Calculated properties

compound; system; functional; remark; result
gaseous InMe2(SiH3)⁻; doublet, anion of: dimethyl(silyl)indium; ωB97X-D3(BJ); -; zero-point energy correction 2.530 eV
a 5-layer stack of WSe2 in AbA BcB CbC BcB CaC stacking; sites lettered from the bottom, anions in capitals; r2SCAN+rVV10; -; fixed lattice constant (a = a_monolayer) 3.303 Å
clean Ru(0001) surface; "reaction Ru(chd)(CO)3 → C9H7O3Ru* + H* (by C-H scission; Ru(chd)(CO)3 = tricarbonyl(1,3-cyclohexadiene)ruthenium) at a full inhibitor layer of butanal (bound by butanal → C4H7O* + ½ H2; 3.8 per nm²), 1.57 nm² cell, gas at 10 Pa"; transition-state theory on optB88-vdW//r2SCAN+rVV10; "not checked against measurements; the inhibitors move aside, over an unknown barrier; with estimated vibrations"; lg(k/s⁻¹) for the reaction starting from the adsorbed state, 250 °C -0.2
an adatom of H on free-standing monolayer InSe; -; rev-vdW-DF2; -; lowest-energy charge state for a mid-gap Fermi level 1 e
amorphous InGaZnO4; "O atom (bonded to 2 In and 1 Ga; 3.37 Å from the defect) at interstitial H (charge -1; as a hydroxyl; nearest metals Ga at 2.7 Å, In at 2.8 Å, In at 2.8 Å, Zn at 2.9 Å and In at 2.9 Å)"; r2SCAN; "not checked against measurements; a learned potential made the glass; it may ionize in a larger cell; metals trap two of the electrons, and in HSE06 such forms are almost never as stable as charge +1; without the cell's charged background, about 0.2 eV higher per unit of positive charge; with the core hole its sign may differ"; "O 1s binding energy shift in the initial-state approximation, relative to the O mean in the pristine film 0.57 eV; O 1s binding energy shift in the initial-state approximation, relative to the same atom without the defect -0.01 eV"
clean Ge(100)-p(2×2) with buckled dimers; "surface Ge atom (bonded to 3 Ge, and to O of the adsorbate; 0.5 Å below the adsorbate-free surface's top heavy atom) beside the adsorbed product of the step MoO2Cl2 → MoO2Cl* + Cl*, coverage 0.78 per nm²"; PBEsol ΔSCF on r2SCAN+rVV10 geometries; "its lab check passed, but had no case like this; a 3p hole stands in for the 3d one; the product may have lower forms"; "Ge 3d5/2 BE (vs. E_vac of the adsorbate-free surface, one-point calibration to experiment) 34.16 eV; ΔEB(Ge 3d5/2) relative to the substrate line 0.34 eV"
single Cu adatom at an Ni-substituted B-type step of Cu(111), with every second edge atom replaced by Ni; -; transition-state theory on RPBE with r2SCAN+rVV10's prefactor; "the same calculation in r2SCAN+rVV10 missed its lab check on barriers; the added element's arrangement is assumed; only a scale, as the barrier is under 3 kT"; "single-path rate of terrace migration by hopping at 25 °C 1.5e+11 s⁻¹; single-path rate of terrace migration by hopping at 100 °C 2.6e+11 s⁻¹; single-path rate of terrace migration by hopping at 250 °C 4.6e+11 s⁻¹; single-path rate of terrace migration by hopping at 400 °C 6.3e+11 s⁻¹"
gaseous Si(O)MeCl; name: chloro(methyl)oxosilicon; ωB97M-V//ωB97X-D3(BJ); -; RMS radius of the excess-electron orbital in the relaxed anion 1.9 Å